| formula | space group | case | theory | electronic DOS in a window of about ±0.4 eV centered on the Fermi energy [states/eV per atom] |
|---|---|---|---|---|
| Pt5SSe5Te4 | P3m1, trigonal | Sb dopant on a Se site (Sb_Se) (site 4 of 5), 1 out of 15 | optB88-vdW | 0.346 |